| compound | case | functional | Si-Si distance at the transition state (a bond that the reaction forms) [Å] | H-Si distance at the transition state (a bond that the reaction forms) [Å] | Si-H distance at the transition state (a bond that the reaction breaks) [Å] |
|---|---|---|---|---|---|
| Cl-terminated Si(001)-2×1 (except at the reaction site) | reaction SiH3Cl(g) → SiH2Cl* + H* (dissociative adsorption) at the two atoms of one dimer (bare Si and bare Si), computational cell spanning 2.36 nm^2 | r²SCAN+rVV10 | 2.69 | 1.58 | 1.76 |